a 3-atom Mn cluster on monolayer MoS2, lowest heaped or upright form by r2SCAN+rVV10 -> closest Mn···Mn contact within the cluster 2.60 Å, shortest bond length to surface S 2.26 Å, Q_Bader of the cluster 1.47 e, Hirshfeld-partitioned net spin moment on the supported cluster 3.6 μB, adhesion energy of the cluster to the support, without cluster relaxation energy (positive = attractive) 3.03 eV
the reaction SiCHCH2* → CH2CH* + Si* on Al-terminated θ-CuAl2(001) by rev-vdW-DF2 (remark: this method missed its lab check; the surface itself rearranges) -> activation energy from the adsorbed reactant 0.58 eV